Simulation summary

compound, symmetry, case, functional, remark, formation energy [eV per atom], measured
SnInPt, F-43m, -, r²SCAN, -, -0.57, -
BiAs, R3m, -, GGA-PBE, -, -0.03, -
AlVO3, R32, -, GGA-PBE, doubtful: it includes the strain energy of another functional's geometry, -2.59, -
PtTi3Si4, Amm2, -, GGA-PBEsol, -, -0.61, -
LaZn2SbO6, R-3, -, GGA-PBEsol, -, -2.05, -
Mo3CrN2, C2/m, -, DFT-LDA, -, -0.57, -
ordered Ta0.5Nb0.5N, P4/mmm, -, PET-OMAD-S (machine-learned potential), -, -1.14, -
MnTc3Ti2, Cmcm, -, GGA-PBE, -, -0.21, -
Ga2ScN3, P3m1, -, PET-OMat-S (machine-learned potential), -, -0.87, -
Al3CuIr, P3m1, -, SCAN, doubtful: it includes the strain energy of another functional's geometry, -0.75, -
ordered In0.5Al0.5Sb, F-43m, -, PET-MAD-S 1.6+D3(BJ) (machine-learned potential), -, -0.20, -
ordered GaP0.375As0.625, P2, -, r²SCAN, -, -0.48, -
ordered In0.5Ga0.5As, P3m1, -, GGA-PBE, -, -0.27, -
InMoTa2, Fm-3m, -, r²SCAN, -, 0.20, -
GeSSe, P-3m1, -, PBE+D3(BJ), -, -0.25, -
As2Sb2Se3Te3, Cm, -, PBE+D3(BJ), -, -0.11, -
FeOCl, -, nanosheet, WC, not the ground state, -1.04, -
VThB4, Cmmm, -, LAK, doubtful: it includes the strain energy of another functional's geometry, -0.69, -
Cs2AgSbCl6 double perovskite, Fm-3m, -, LAK, -, -1.62, -
GeSb2Se4, R3m, -, PET-OMAD-S (machine-learned potential), doubtful: it includes the strain energy of another functional's geometry, -0.21, -
TiZrCN, R3m, -, PET-OMat-S (machine-learned potential), -, -1.34, -
AlTlSiO4, P6_3, -, DFT-LDA, doubtful: it includes the strain energy of another functional's geometry, -2.68, -
InGaAlAs3, P3m1, -, PET-OMat-S (machine-learned potential), -, -0.32, -
MnAs, P6_3/mmc, wurtzite-type initial configuration, GGA-PBEsol, not the ground state, 0.13, "formation enthalpy = -59 kJ/mol (single crystal, 298.15 K)"
NbZrO4, P2_1/m, -, SevenNet-l3i5 (machine-learned potential), -, -2.79, -
MgBeO2, P3m1, -, SevenNet-0 (machine-learned potential), -, -2.54, -
PbGe15, P3m1, -, DFT-LDA, -, 0.06, -
Sn2TiHfO8, I-42m, -, GGA-PBE, doubtful: it includes the strain energy of another functional's geometry, -2.30, -
Ni3Pd2Co, C2, -, GGA-PBEsol, -, 0.08, -
AlB5P6, Amm2, -, PBE+D3(BJ), -, 0.15, -
GaCuO2, P3m1, -, DFT-LDA, doubtful: it includes the strain energy of another functional's geometry, -1.35, -
monazite-type BiPO4, P21/c, -, PBE+D4, -, -1.88, formation enthalpy = -1173 kJ/mol (monoclinic)